1. Bi₂ThO₄Se (P4/mmm): DFT (r2SCAN) E_hull 34 meV atom⁻¹, atomization energy per atom 5.24 eV atom⁻¹, theoretical density 9.51 g cm⁻³, formation energy E_f calculated with spin–orbit coupling (SOC) -2.081 eV atom⁻¹
2. LaCuGe3 (Cmmm): DFT (r2SCAN) Fermi-level DOS projected onto La 5d orbitals (per eV per La atom) 0.35, Fermi-level DOS projected onto La 4f orbitals (per eV per La atom) 0.11, Fermi-level DOS projected onto Cu 3d orbitals (per eV per Cu atom) 0.091, Fermi-level DOS projected onto Ge 4s orbitals (per eV per Ge atom) 0.053, Fermi-level DOS projected onto Ge 4p orbitals (per eV per Ge atom) 0.24